Calculated properties

Crystal & Case & Functional & Remark & Mean travel of the anions relative to the cations [Å] & Effective charge of an anion over its travel [e] \\
\hline
ZrO$_2$ (polar orthorhombic Pca2₁) doped with Sc on 6.25% of the cation sublattice and charge-balanced by vacancies on 1.56% of O sites & film orientation (111), biaxial strain +2%, one Zr$_{30}$Sc$_2$O$_{63}$ SQS, switching path: uniform, polar ↔ spacer layer swap & r2SCAN+rVV10 & - & 0.477 & -1.96 \\
polar orthorhombic (Pca2_1) Hf$_{0.5}$Zr$_{0.5}$O$_2$, La on 6.25% of cation sites, Ge on 3.12% of cation sites, compensating O vacancies on 1.56% of O sites & fully relaxed, one Zr$_{15}$Hf$_{14}$La$_2$GeO$_{63}$ SQS, uniform switching through the tetragonal P4_2/nmc structure & r2SCAN+rVV10 & includes an atom's hop to another site & 0.518 & -1.96 \\
ZrO$_2$ (polar orthorhombic Pca2₁) doped with Fe on 18.8% of the cation sublattice and charge-balanced by vacancies on 4.69% of O sites & fully relaxed, one Zr$_{26}$Fe$_6$O$_{61}$ SQS, uniform switching through the tetragonal P4_2/nmc structure & r2SCAN+rVV10 & includes an atom's hop to another site; an electronic state is unsure & 0.406 & -1.98 \\
Pca21-phase HfO$_2$ with Mo on 6.25% and vacancies on 3.12% of the cation sites, the vacancies compensating the dopant charge & unstressed, one Hf$_{29}$Mo$_2$O$_{64}$ SQS, uniform polarization inversion, SA-type oxygen displacement across the cation planes, Pbcm structure on the path & r2SCAN+rVV10 & - & 0.685 & -2.06 \\
Ce-substituted Pca2₁ HfO$_2$, 18.8% of cation sites & unstressed, one Hf$_{26}$Ce$_6$O$_{64}$ SQS, uniform polarization inversion, SA-type oxygen displacement across the cation planes, Pbcm structure on the path & r2SCAN+rVV10 & - & 0.771 & -2.05 \\
polar orthorhombic (Pca21) HfO2 with Lu on 6.25% of the cation sites and Nb on 6.25% of the cation sites & stress-free, one quasi-random Hf28Lu2Nb2O64 cell, uniform polarization reversal through the tetragonal structure & r2SCAN+rVV10 & - & 0.572 & -1.96 \\
Sr/Sn co-substituted wurtzite AlN with cation-site fractions of 4.17% Sr and 4.17% Sn & zero external stress, single Al$_{44}$Sr$_2$Sn$_2$N$_{48}$ SQS cell, concerted ferroelectric switching via layered hexagonal geometry & r2SCAN+rVV10 & - & 1.189 & -2.97 \\
ZrO$_2$ (polar orthorhombic Pca2₁) doped with Gd on 6.25% of the cation sublattice and charge-balanced by vacancies on 1.56% of O sites & (001) film, +3% biaxial strain, Zr$_{30}$Gd$_2$O$_{63}$ SQS cell, homogeneous polarization switching via Pbcm with O crossing the cation planes & r2SCAN+rVV10 & - & 0.787 & -2.09 \\
Pca21-phase HfO$_2$ with Mo on 12.5% and vacancies on 6.25% of the cation sites, the vacancies compensating the dopant charge & unstressed, one Hf$_{26}$Mo$_4$O$_{64}$ SQS, uniform polarization inversion, SA-type oxygen displacement across the cation planes, Pbcm structure on the path & r2SCAN+rVV10 & - & 0.803 & -2.03 \\
Ti-substituted Pca2₁ HfO$_2$, 6.25% of cation sites & film orientation (001), biaxial strain -3%, one Hf$_{30}$Ti$_2$O$_{64}$ SQS, switching path: uniform, polar ↔ spacer layer swap & r2SCAN+rVV10 & - & 0.622 & -2.06 \\
ZrO$_2$ (polar orthorhombic Pca2₁) doped with Y on 6.25% of the cation sublattice and charge-balanced by vacancies on 1.56% of O sites & (001) film, +2% biaxial strain, Zr$_{30}$Y$_2$O$_{63}$ SQS cell, homogeneous polarization switching via Pbcm with O crossing the cation planes & r2SCAN+rVV10 & - & 0.750 & -2.07 \\
HfO$_2$ (polar orthorhombic Pca2₁) doped with Bi on 12.5% of the cation sublattice and charge-balanced by vacancies on 3.12% of O sites & fully relaxed, one Hf$_{28}$Bi$_4$O$_{62}$ SQS, uniform switching through the tetragonal P4_2/nmc structure & r2SCAN+rVV10 & - & 0.477 & -1.89 \\
Ce-substituted Pca2₁ ZrO$_2$, 6.25% of cation sites & film orientation (111), biaxial strain +3%, one Zr$_{30}$Ce$_2$O$_{64}$ SQS, switching path: uniform, polar ↔ spacer layer swap & r2SCAN+rVV10 & - & 0.456 & -1.94 \\
ZrO$_2$ (polar orthorhombic Pca2₁) doped with Sr on 3.12% of the cation sublattice and charge-balanced by vacancies on 1.56% of O sites & (001) film, +2% biaxial strain, Zr$_{31}$SrO$_{63}$ SQS cell, homogeneous polarization switching via Pbcm with O crossing the cation planes & r2SCAN+rVV10 & - & 0.732 & -2.07 \\
Ge-substituted Pca2₁ Hf$_{0.5}$Zr$_{0.5}$O$_2$, 6.25% of cation sites & (111) thin film, in-plane biaxial strain -1%, one Hf$_{15}$Zr$_{15}$Ge$_2$O$_{64}$ quasirandom supercell, homogeneous ferroelectric switching with the path passing through the tetragonal polymorph & r2SCAN+rVV10 & the tetragonal structure is distorted & 0.499 & -1.94 \\
HfO$_2$ (polar orthorhombic Pca2₁) doped with Ba on 3.12% of the cation sublattice and charge-balanced by vacancies on 1.56% of O sites & (111) thin film, in-plane biaxial strain -1%, one Hf$_{31}$BaO$_{63}$ quasirandom supercell, homogeneous ferroelectric switching with the path passing through the tetragonal polymorph & r2SCAN+rVV10 & - & 0.545 & -1.95 \\
Ti-substituted Pca2₁ HfO$_2$, 6.25% of cation sites & fully relaxed, one Hf$_{30}$Ti$_2$O$_{64}$ SQS, uniform switching through the tetragonal P4_2/nmc structure & r2SCAN+rVV10 & - & 0.569 & -1.95 \\
polar orthorhombic (Pca21) ZrO2 with Nd on 6.25% of the cation sites and compensating vacancies on 1.56% of the O sites & stress-free, one quasi-random Zr30Nd2O63 cell, uniform polarization reversal through the tetragonal structure & r2SCAN+rVV10 & - & 0.519 & -1.97 \\
polar orthorhombic Hf$_{0.25}$Zr$_{0.75}$O$_2$ (space group Pca2₁) & unstressed, one Zr$_{24}$Hf$_8$O$_{64}$ SQS, uniform polarization inversion, SA-type oxygen displacement across the cation planes, Pbcm structure on the path & r2SCAN+rVV10 & - & 0.693 & -2.03 \\
polar orthorhombic (Pca21) ZrO2 with Mg on 3.12% of the cation sites and compensating vacancies on 1.56% of the O sites & (001) film at +2% biaxial strain, one quasi-random Zr31MgO63 cell, uniform polarization reversal with oxygen crossing the cation planes, through Pbcm & r2SCAN+rVV10 & - & 0.746 & -2.05 \\
polar orthorhombic (Pca21) HfO$_2$ with 75% Zr on the cation sites, the dopants filling adjacent cation planes in turn, normal to the b axis & Pbcm-mediated uniform switching, O displaced through the metal planes, Zr$_{24}$Hf$_8$O$_{64}$ supercell, no external stress & r2SCAN+rVV10 & - & 0.693 & -2.03 \\
w-GaN:Lu with Lu at 16.7% of cation sites & (0001)-oriented film at -3% epitaxial strain, biaxial, one Ga$_{40}$Lu$_8$N$_{48}$ special quasirandom structure, uniform switching through the hexagonal layered (h-BN-type) phase & r2SCAN+rVV10 & - & 1.381 & -2.87 \\
wz-GaN with Zr and compensating vacancies on 18.8% and 6.25% of the cation lattice sites, respectively & zero external stress, single Ga$_{36}$Zr$_9$N$_{48}$ SQS cell, concerted ferroelectric switching via layered hexagonal geometry & r2SCAN+rVV10 & includes an atom's hop to another site & 1.212 & -3.03 \\
polar orthorhombic (Pca21) HfO2 with Al on 6.25% of the cation sites, Si on 3.12% of the cation sites and compensating vacancies on 1.56% of the O sites & stress-free, one quasi-random Hf29Al2SiO63 cell, uniform polarization reversal with the polar and spacer layers swapping roles & r2SCAN+rVV10 & - & 0.389 & -1.94 \\